Q: What does DFT-HSE06 give for MgC₂ (magnesium acetylide) (space group No. 12)?
A: The effective mass of electrons is 0.44 m_e.

Q: What does DFT-r2SCAN give for NaEuAg₂Cu₂Ge₄ (space group No. 21) (remark: doubtful)?
A: The spin polarisation near the Fermi level is 31.47 %.

Task: estimate the v2-sregTM result for Ba₂Mg₆PbSi₂ (space group No. 8).
Answer: average DOS within approximately ±0.4 eV of the Fermi level 0.384 states/eV per atom

Q: What does DFT-PBEsol give for V2Au (space group C2/m) (+1% biaxial strain in the (100) plane, other dimensions held)?
A: The calculated E_gap is 0.00 eV.

Q: What does PET-OMat-S (machine-learned potential) give for NiPtAl₂ (space group No. 123)?
A: The formation energy is -0.79 eV/atom.

Task: estimate the PET-OMAD-S (machine-learned potential) result for ordered Cd₀.₂Hg₀.₈S (space group No. 82).
Answer: shear modulus (VRH average) 14.69 GPa, Hill-averaged Young's modulus 40.69 GPa, single-crystal elastic constant C11 74.54 GPa, single-crystal elastic constant C12 48.43 GPa, single-crystal elastic constant C13 54.05 GPa and single-crystal elastic constant C33 68.82 GPa

Task: estimate the DFT-r2SCAN result for beta1-Cu3Al (space group Fm-3m) (-1.5% biaxial strain in the (110) plane).
Answer: mass density 7.624 g/cm³, avg. NN distance r_NN 2.467 angstrom, shortest Al–neighbor distance in the first coordination shell 2.467 angstrom, longest Al–X distance (X = first-shell neighbor) 2.508 angstrom and lattice strain Δd/d_0 of the (110) planes 0.980 %

Q: What does PET-OMat-S (machine-learned potential) give for La₂Cd₆SiGe (space group No. 38) (remark: without LO-TO splitting)?
A: The ω_max(Γ) is 291 cm-1.